Computed values

| Compound | Space group | Case | Method | Remark | Result |
|---|---|---|---|---|---|
| Ga2O3 in the amorphous phase | - | O atom (bonded to 3 Ga; 3.69 Å from the defect) (the higher in coupling of 2 such) at interstitial H (charge -1; as H on metal; nearest metals Ga at 1.5 Å, Ga at 2.6 Å, Ga at 3.4 Å, Ga at 3.4 Å and Ga at 3.5 Å) | LAK on r2SCAN geometries | such values missed their lab check; a learned potential made the glass; usually not the lowest form at this charge | C_Q(¹⁷O) 6.02 MHz |
| nitrogen on the oxygen site near the interface of a-HfO2 on a-InGaZn4O7 | - | distance to interface 2 = 2.8 Å, in a-HfO2, nearest neighbors 3 × Hf, 1 × Zn | HSE06 hybrid DFT | one site in one model; a metastable level; includes a wider rearrangement of the stack; not converged with the cell's size; this method missed its lab check | (+4/+3) charge transition level above the a-HfO2 VBM 2.10 eV; conduction band minimum of amorphous HfO2 minus the (+4/+3) charge transition level 3.45 eV |
| HfN | Fm-3m | Os_N | optB86b-vdW on r2SCAN geometries | not checked against measurements | Os impurity formation energy, referenced to bulk Os and N2 8.46 eV |
| HfO2/SiO2 on Si(001) | - | Si atom (bonded to 1 H at 1.49 Å, 2 O at 1.63 Å and 1 Si at 2.44 Å; bonded to the added H; 0.5 Å into the amorphous SiO2 from the Si/SiO2 interface at the channel's upper face) at interstitial H (charge 0; spin moment 1 μB; 1.4 Å into the amorphous SiO2 from the Si/SiO2 interface at the channel's upper face) in a stack | PBEsol ΔSCF on HSE06 geometries | atoms' shifts narrowly missed their lab check; one small model of the interface; the frozen core made Si's shifts 12% too large in test molecules; includes this model's interface dipole | ΔE_init(Si 2p) relative to the mean binding energy inside the defect-free Si 1.04 eV; final-state shift ΔEFS(Si 2p) from the mean line inside defect-free Si 0.84 eV |